First-principles data

[G0W0@ωB97X-D3(BJ)//ωB97X-D3(BJ)] gaseous SiCl(NHMe), name: chloro(methylamido)silicon (remark: not checked against measurements): binding energy of occupied level 10 (counted from the highest, with levels of like energy grouped) = 22.4 eV, binding energy of occupied level 11 (counted from the highest, with levels of like energy grouped) = 24.7 eV, binding energy of occupied level 12 (counted from the highest, with levels of like energy grouped) = 28.0 eV